Simulation summary

rev-vdW-DF2 run on Co(CO)4 adsorbed on the C2H5-precovered (3.3 nm⁻²), Al/Co-terminated CoAl(110) surface, 0.91 nm² cell (remark: it may split as it lands) finished: shortest bond from adsorbate Co to surface Co = 2.48 Å, shortest bond from adsorbate Co to surface Al = 2.63 Å, shortest bond from adsorbate C to surface Co = 1.82 Å, longest Co-C bond length within the adsorbate = 1.98 Å, longest C-O bond length within the adsorbate = 1.19 Å